Computed values

compound & symmetry & case & theory & average volume per atom [Å³/atom] \\
\hline
tetragonal ordered Cs$_{0.5}$Rb$_{0.5}$BrF & I4mm, No. 107 & P = 2 GPa & PET-MAD-S 1.6 (machine-learned potential) & 26.8 \\
monoclinic ordered CdSiP$_{0.5}$As$_{1.5}$ & C2, No. 5 & - & DFT-HSE06 & 23.3 \\